Q: What does ωB97X-D3(BJ) give for the gas-phase protolysis MoH2(EtCp)2 + HI → MoH(EtCp)2I + H2?
A: The ΔS of reaction at 1 bar and 298 K is -34.7 J/(mol K) and the ΣZPE(products) − ΣZPE(reactants) is -3.3 kJ mol⁻¹.

Q: What does ωB97X-D3(BJ) give for the gas-phase insertion WOCl4 + SiHCl → WO(SiHCl2)Cl3?
A: The ΔS of reaction at 1 bar and 298 K is -160.2 J/(mol K) and the ΣZPE(products) − ΣZPE(reactants) is 11.3 kJ mol⁻¹.